MgZrCu3 in Cmcm
functional: r2SCAN
zz component of the Mg electric-field-gradient tensor in its principal axis system: 0.12 ×10²¹ V/m²
η of the EFG at Mg: 0.07
magnitude of the Mg quadrupole coupling constant: 0.569 MHz
frequency of the uppermost Mg NQR line: 0.171 MHz
zz component of the Zr electric-field-gradient tensor in its principal axis system: 5.83 ×10²¹ V/m²
η of the EFG at Zr: 0.12

indium(I) selenide (In2Se) in Cmcm
functional: r2SCAN+rVV10
zz component of the Se electric-field-gradient tensor in its principal axis system: -10.3 ×10²¹ V/m²
η of the EFG at Se: 0.01

Cm(NO3)(SO4)·3H2O in P2_1/m
functional: r2SCAN+rVV10
zz component of the N electric-field-gradient tensor in its principal axis system: -0.61 ×10²¹ V/m²
η of the EFG at N: 0.29
magnitude of the N quadrupole coupling constant: 0.301 MHz
frequency of the uppermost N NQR line: 0.248 MHz
zz component of the S electric-field-gradient tensor in its principal axis system: 0.62 ×10²¹ V/m²
η of the EFG at S: 0.35

Y5Ru2 in C2/c
functional: r2SCAN
zz component of the Ru electric-field-gradient tensor in its principal axis system: 5.31 ×10²¹ V/m²
η of the EFG at Ru: 0.70
magnitude of the Ru quadrupole coupling constant: 59.1 MHz
frequency of the uppermost Ru NQR line: 16.4 MHz

CsNa3I4 in Cmmm
functional: r2SCAN+rVV10
zz component of the Cs electric-field-gradient tensor in its principal axis system: 3.82 ×10²¹ V/m²
η of the EFG at Cs: 0.68
magnitude of the Cs quadrupole coupling constant: 0.317 MHz
frequency of the uppermost Cs NQR line: 0.065 MHz

HoSnGe in Cmcm
functional: r2SCAN
zz component of the Sn electric-field-gradient tensor in its principal axis system: -17.2 ×10²¹ V/m²
η of the EFG at Sn: 0.14
zz component of the Ge electric-field-gradient tensor in its principal axis system: -10.9 ×10²¹ V/m²
η of the EFG at Ge: 0.67
magnitude of the Ge quadrupole coupling constant: 51.7 MHz
frequency of the uppermost Ge NQR line: 8.29 MHz

Al2SeSBr2 in Cm
functional: r2SCAN+rVV10
zz component of the Se electric-field-gradient tensor in its principal axis system: 4.79 ×10²¹ V/m²
η of the EFG at Se: 0.44
zz component of the S electric-field-gradient tensor in its principal axis system: -4.64 ×10²¹ V/m²
η of the EFG at S: 0.83
magnitude of the S quadrupole coupling constant: 7.78 MHz
frequency of the uppermost S NQR line: 4.31 MHz

La4Cu3Ge in Pmm2
functional: r2SCAN
zz component of the Ge electric-field-gradient tensor in its principal axis system: -4.05 ×10²¹ V/m²
η of the EFG at Ge: 0.78
magnitude of the Ge quadrupole coupling constant: 19.2 MHz
frequency of the uppermost Ge NQR line: 3.04 MHz

KNaMnSi4O10 in P-1
functional: r2SCAN+U
zz component of the K electric-field-gradient tensor in its principal axis system: 2.30 ×10²¹ V/m²
η of the EFG at K: 0.50
magnitude of the K quadrupole coupling constant: 3.35 MHz
frequency of the uppermost K NQR line: 1.74 MHz
zz component of the Na electric-field-gradient tensor in its principal axis system: -1.53 ×10²¹ V/m²
η of the EFG at Na: 0.93

CaFe3Si2 in P6/mmm
functional: r2SCAN
zz component of the Si electric-field-gradient tensor in its principal axis system: -4.72 ×10²¹ V/m²
η of the EFG at Si: 0.00

K2HgGeBr6 in R3
functional: r2SCAN+rVV10
zz component of the Ge electric-field-gradient tensor in its principal axis system: 0.46 ×10²¹ V/m²
η of the EFG at Ge: 0.00
magnitude of the Ge quadrupole coupling constant: 2.16 MHz
frequency of the uppermost Ge NQR line: 0.360 MHz

LaCuSi in Immm
functional: r2SCAN
zz component of the La electric-field-gradient tensor in its principal axis system: 6.35 ×10²¹ V/m²
η of the EFG at La: 0.26
magnitude of the La quadrupole coupling constant: 31.6 MHz
frequency of the uppermost La NQR line: 6.72 MHz
zz component of the Cu electric-field-gradient tensor in its principal axis system: 9.23 ×10²¹ V/m²
η of the EFG at Cu: 0.09

Li2PbSiS4 in I-42m
functional: r2SCAN
zz component of the Li electric-field-gradient tensor in its principal axis system: 0.181 ×10²¹ V/m²
η of the EFG at Li: 0.00
magnitude of the Li quadrupole coupling constant: 0.176 MHz
frequency of the uppermost Li NQR line: 0.088 MHz
zz component of the Pb electric-field-gradient tensor in its principal axis system: 1.61 ×10²¹ V/m²
η of the EFG at Pb: 0.00

Hf6ZnAl in P4/mmm
functional: r2SCAN
zz component of the Zn electric-field-gradient tensor in its principal axis system: 0.34 ×10²¹ V/m²
η of the EFG at Zn: 0.00
magnitude of the Zn quadrupole coupling constant: 1.00 MHz
frequency of the uppermost Zn NQR line: 0.300 MHz
zz component of the Al electric-field-gradient tensor in its principal axis system: -0.08 ×10²¹ V/m²
η of the EFG at Al: 0.00

NbMn3Pt12 in P4/mmm
functional: r2SCAN
zz component of the Nb electric-field-gradient tensor in its principal axis system: -0.33 ×10²¹ V/m²
η of the EFG at Nb: 0.00
magnitude of the Nb quadrupole coupling constant: 2.57 MHz
frequency of the uppermost Nb NQR line: 0.429 MHz

Zn3InGa2 in C2/m
functional: r2SCAN
zz component of the In electric-field-gradient tensor in its principal axis system: 2.44 ×10²¹ V/m²
η of the EFG at In: 0.50
magnitude of the In quadrupole coupling constant: 45.5 MHz
frequency of the uppermost In NQR line: 7.43 MHz

Sr5LaMg6 in Immm
functional: r2SCAN
zz component of the La electric-field-gradient tensor in its principal axis system: -1.31 ×10²¹ V/m²
η of the EFG at La: 0.85
magnitude of the La quadrupole coupling constant: 6.54 MHz
frequency of the uppermost La NQR line: 1.29 MHz

FrLi(NH2)2 in P6_222
functional: r2SCAN
zz component of the N electric-field-gradient tensor in its principal axis system: -7.84 ×10²¹ V/m²
η of the EFG at N: 0.74
magnitude of the N quadrupole coupling constant: 3.87 MHz
frequency of the uppermost N NQR line: 3.63 MHz
zz component of the H electric-field-gradient tensor in its principal axis system: 3.90 ×10²¹ V/m²
η of the EFG at H: 0.12

potassium tetrafluoroiodate (KIF4) in I4/mcm
functional: r2SCAN
zz component of the K electric-field-gradient tensor in its principal axis system: 1.39 ×10²¹ V/m²
η of the EFG at K: 0.00
magnitude of the K quadrupole coupling constant: 2.03 MHz
frequency of the uppermost K NQR line: 1.01 MHz
zz component of the I electric-field-gradient tensor in its principal axis system: -229 ×10²¹ V/m²
η of the EFG at I: 0.00

RbFeCrTe3 in P2_1/m
functional: r2SCAN+rVV10
zz component of the Rb electric-field-gradient tensor in its principal axis system: -2.77 ×10²¹ V/m²
η of the EFG at Rb: 0.52
magnitude of the Rb quadrupole coupling constant: 8.95 MHz
frequency of the uppermost Rb NQR line: 4.67 MHz
zz component of the Fe electric-field-gradient tensor in its principal axis system: -3.97 ×10²¹ V/m²
η of the EFG at Fe: 0.58

Mg2Pd2Zn3 in C2/m
functional: r2SCAN
zz component of the Mg electric-field-gradient tensor in its principal axis system: 0.50 ×10²¹ V/m²
η of the EFG at Mg: 0.27
magnitude of the Mg quadrupole coupling constant: 2.39 MHz
frequency of the uppermost Mg NQR line: 0.706 MHz
zz component of the Pd electric-field-gradient tensor in its principal axis system: -3.64 ×10²¹ V/m²
η of the EFG at Pd: 0.11

SrMgGe3 in Cmcm
functional: r2SCAN
zz component of the Sr electric-field-gradient tensor in its principal axis system: -3.34 ×10²¹ V/m²
η of the EFG at Sr: 0.06
magnitude of the Sr quadrupole coupling constant: 24.7 MHz
frequency of the uppermost Sr NQR line: 4.11 MHz
zz component of the Mg electric-field-gradient tensor in its principal axis system: -0.51 ×10²¹ V/m²
η of the EFG at Mg: 0.86

TlCoBr4 in P-1
functional: r2SCAN+U+rVV10
zz component of the Tl electric-field-gradient tensor in its principal axis system: -16.2 ×10²¹ V/m²
η of the EFG at Tl: 0.37
zz component of the Co electric-field-gradient tensor in its principal axis system: -3.06 ×10²¹ V/m²
η of the EFG at Co: 0.35
magnitude of the Co quadrupole coupling constant: 31.1 MHz
frequency of the uppermost Co NQR line: 6.58 MHz

Cr2Ni5Ru in Immm
functional: r2SCAN
zz component of the Ru electric-field-gradient tensor in its principal axis system: 4.36 ×10²¹ V/m²
η of the EFG at Ru: 0.33
magnitude of the Ru quadrupole coupling constant: 48.5 MHz
frequency of the uppermost Ru NQR line: 14.3 MHz